Compound	Symmetry	System	Method	Remark	Result
the gas-phase dissociative ionization e⁻ + GeCl2(PH3) → GeCl(PH3)⁺ + Cl + 2 e⁻	-	-	ωB97M-V//ωB97X-D3(BJ)	not checked against measurements	thermodynamic threshold (T = 0 K) 10.50 eV
Al3Lu	Pm-3m, #221	0.2 at.% excess Al	RPBE + dilute-defect thermodynamics	the same calculation in r2SCAN missed its lab check on diffusion in compounds	sum of effective vacancy formation energy and migration energy for diffusion via Al vacancies at 300 °C 2.23 eV; Q_eff (300 °C, Lu antisite-vacancy pair, formation + migration) 5.56 eV; E_a = E_f + E_m for diffusion by the Al interstitial mechanism at 300 °C, effective value 1.40 eV
zinc-blende InP	F-43m, #216	substitutional scandium on the indium site, neutral	PBEsol (partly with r2SCAN force constants) + T-matrix and Boltzmann transport	the same calculation in r2SCAN missed its lab check	defect concentration giving Δκ_L/κ_L,0 = −10% at 300 K 4.2e+18 cm^-3; defect concentration giving Δκ_L/κ_L,0 = −50% at 300 K 6.2e+19 cm^-3
product complex of the gas-phase ligand exchange Mo(CH2CHCH2)Cp(CO)2 + AlH3 → MoHCp(CO)2 + AlH2(CH2CHCH2)	-	singlet	ωB97X-D3(BJ)	-	r(Mo–C) of the scissile bond 4.05 angstrom; Mayer bond order of the reaction's scissile Mo–C bond 0.00; r(Al–H) of the scissile bond 1.75 angstrom; Mayer bond order of the reaction's scissile Al–H bond 0.44; molybdenum–hydrogen distance for the bond that the reaction forms 1.78 angstrom; MBO(Mo–H) for the bond formed during the reaction 0.48